{"compound": "calcium zinc oxide CaZnO2", "space_group": "P3m1", "method": "rigid-ion Morse (force field)", "stiffness matrix element C44 [GPa]": 3.02, "Poisson's ratio (Voigt–Reuss–Hill average)": 0.446, "speed of sound (longitudinal, polycrystalline) [km s⁻¹]": 5.260, "transverse acoustic velocity v_T in polycrystalline form [km s⁻¹]": 1.641, "elastic Debye temperature θ_D [K]": 225.8}